- Ni at the coincidence interface of Rh(111) with N-terminated TiN(111), one solute atom per 1.00 nm², matched at 16:13 surface cells, rotated by 13.9°, TiN strained by -0.4% and -0.4%: DFT (r2SCAN) (remark: this method missed its lab check; an idealized interface, with no sites tried inside the TiN; the host has moments that may be an artifact) Rice-Wang change in the work of separation per solute atom (negative if embrittling) (solute on the Rh fracture surface) 0.20 eV, change in the work of separation per area (solute on the Rh fracture surface) 0.03 J/m²